With r2SCAN, we obtain for interstitial H in amorphous InGaZnO4 of low density (4.75 g/cm³) (charge -1, with H bonded to Ga at 1.71 Å, In at 2.03 Å, In at 2.40 Å, and 2.49 Å from the nearest O) (remark: a learned potential made the glass; this method's wavenumbers just missed their lab check) a frequency of the highest harmonic H mode of 1456 1/cm and a net charge on H by Bader partitioning of -0.50 e.